At the r2SCAN meta-GGA level, tetragonal MoSi (#129) shows an energy of formation of -0.37 eV/atom.